DFT results

Formula, Space group, Case, Functional, Remark, Result
Al4InPAs4, "Imm2, no. 44", -, r2SCAN meta-GGA, -, average volume per atom 23.4 Å³/atom
SnCdPAs, "Cc, no. 9", -, DFT (PBEsol), -, average volume per atom 26.4 Å³/atom
B19 TiAu, Pmma, -1% biaxial strain in the (100) plane, DFT-LDA, -, net magnetic moment μ 0.06 Bohr magnetons per atom
Al5N2As3, "Imm2, no. 44", -, HSE06 hybrid DFT, without LO-TO splitting, highest phonon wavenumber at q = 0 (without LO–TO splitting) 710 cm-1